Calculated properties

- α-potassium ditelluride: r2SCAN, of the electrons alone, at long wavelengths birefringence Δn 0.824, optical index n 2.089
- Na₄O₁₂Si₅ (Ima2): r2SCAN, of the electrons alone, at long wavelengths birefringence Δn 0.008, optical index n 1.504
- sodium magnesium chloride (NaMgCl₃) (R3c): r2SCAN, of the electrons alone, at long wavelengths birefringence Δn 0.005, optical index n 1.635 [observed: NaMgCl3 (phase not stated): refractive index = 1.586 (at 589 nm, least principal value)]
- lead bromochloride (P4/nmm): r2SCAN, of the electrons alone, at long wavelengths birefringence Δn 0.016, optical index n 2.172
- sodium radium fluoride (NaRaF₃) (P4/mbm): r2SCAN, of the electrons alone, at long wavelengths birefringence Δn 0.016, optical index n 1.544
- thallium bismuth sulfide (R3̄m): r2SCAN, of the electrons alone, at long wavelengths birefringence Δn 0.080, optical index n 3.605
- cesium sodium aluminum phosphide (Cs₂NaAlP₂) (Ibam): r2SCAN, of the electrons alone, at long wavelengths birefringence Δn 0.258
- B₂KNbO₆ (Cc): r2SCAN, of the electrons alone, at long wavelengths birefringence Δn 0.096, optical index n 1.799
- C₂NaO₂ (P2₁/c): r2SCAN, of the electrons alone, at long wavelengths birefringence Δn 0.231, optical index n 1.648
- LiGa(CN2)2 (C2/m): r2SCAN, of the electrons alone birefringence Δn 0.704, optical index n 1.964
- calcium metaborate (C2): r2SCAN, of the electrons alone birefringence Δn 0.147, optical index n 1.661
- GaO₃Sb (R3m): r2SCAN, of the electrons alone, at long wavelengths birefringence Δn 0.098, optical index n 2.160
- niobium dioxide chloride (Ama2): r2SCAN, of the electrons alone, at long wavelengths birefringence Δn 0.109, optical index n 2.032
- I₄Pb₅Te₃ (P1̄): r2SCAN, of the electrons alone birefringence Δn 0.477, optical index n 3.231
- B₂CaO₆Si (R3̄): HSE06, of the electrons alone, at long wavelengths birefringence Δn 0.090, optical index n 1.699
- cesium lanthanum cadmium telluride (CsLaCdTe₃) (Cmcm): r2SCAN, of the electrons alone, at long wavelengths birefringence Δn 0.356, optical index n 2.418